DFT results

Task: estimate the DFT (PBE) result for double perovskite Ba2GdSbO6.
Answer: magnetic moment 0.70 μB/atom

Task: estimate the r2SCAN meta-GGA result for eta-diiron carbide.
Answer: magnetic moment 1.24 μB/atom
In the lab, Fe2C (ε) shows a saturation moment per atom of 1.15 μB.

Q: What does revPBE give for CeB6 (cerium hexaboride) (#221)?
A: The magnetic moment is 0.10 μB/atom.

Task: estimate the PBE+U result for RbFeMo2O8 (P-3m1).
Answer: magnetic moment 0.42 μB/atom

Task: estimate the LDA+U result for cubic perovskite calcium manganate (pressure: 5 GPa).
Answer: magnetic moment 0.00 μB/atom

Task: estimate the RPBE result for a two-dimensional crystal of FeBr2 (ferrous bromide).
Answer: magnetic moment 1.33 μB/atom

Q: What does DFT (PBE) give for Fe9PtNi2 (#123)?
A: The magnetic moment is 2.11 μB/atom.

Task: estimate the DFT (PBEsol) result for MnS2 (manganese disulfide) (#58) (remark: not the ground state).
Answer: magnetic moment 0.29 μB/atom